Computed values

| formula | symmetry | case | method | remark | result |
|---|---|---|---|---|---|
| ordered Si$_{0.5}$Ge$_{0.5}$O$_2$ | P1, #1 | -0.5% biaxial strain in the (100) plane | rigid-ion Morse (force field) | doubtful | strain-induced change in total energy 0.307 meV atom⁻¹; mean in-plane stress σ$_∥$ (positive = tensile) -0.722 GPa |
| AgLaSb | P6$_3$/mmc, #194 | - | DFT (PBEsol) | - | bulk elastic modulus 69 GPa |
| CuY$_2$Ge | Amm2, #38 | - | DFT (PBEsol) | - | average volume per atom 21.8 A^3/atom |
| Ti$_2$N$_2$O | C2/m, #12 | on the lattice of Hf2N2O | HSE06 hybrid DFT | without LO-TO splitting | highest Γ-point phonon frequency 752 cm^-1 |
| D019 Ti3Ga | P63/mmc | - | PBEsol+DMFT | - | largest local d moment surviving at long times in the paramagnet 0.179 μB; largest instantaneous d-shell magnetic moment 1.669 μB; QP mass enhancement 1.242 |
| H4 Rb4 S1 Se2 Te1 | Cm | - | HSE06 hybrid DFT | - | theoretical energy gap 3.62 eV |
| GaCuC$_4$P$_4$ | P$\bar{4}$3m, #215 | - | r2SCAN meta-GGA | - | mean clamped-ion dielectric constant 3.452; long-wavelength refractive index n$_∞$ averaged over polarisation directions 1.858; signed birefringence (n$_ε$ − n$_ω$) 0.000 |
| AlPd$_2$Zr$_2$Sb | I$\bar{4}$2d, #122 | - | r²SCAN+rVV10 | doubtful | conduction-band effective mass 0.61 m_e |
| AlB$_4$N$_5$ | I$\bar{4}$m2, #119 | -2.25% biaxial strain in the (001) plane | r2SCAN meta-GGA | - | average volume per atom 6.5 A^3/atom |
| ordered In$_{0.25}$Al$_{0.75}$P$_{0.5}$As$_{0.5}$ | R3m, #160 | - | GFN1-xTB (tight binding) | - | average volume per atom 22.7 A^3/atom |
| CsKNaAu3Bi2 | R3m | - | HSE06 hybrid DFT | - | average volume per atom 32.2 A^3/atom |
| ZnCuY$_2$As$_2$O$_2$ | P$\bar{4}$m2, #115 | +2.4% biaxial strain in the (110) plane, other dimensions held | HSE06 hybrid DFT | without LO-TO splitting | highest Γ-point phonon frequency 526 cm^-1 |